MgY2Ni9 [R3m]; HSE06; calculated energy gap: 0.00 eV
α-cristobalite beryllium difluoride [P4_12_12], (001) surface plane, slab thickness = 9.9 Å; TPSS; calculated energy gap: 7.32 eV
Y2Cu2Se [P-6m2]; mBEEF; calculated energy gap: 0.00 eV
NbTa3C2 [C2/m]; rev-vdW-DF2; calculated energy gap: 0.00 eV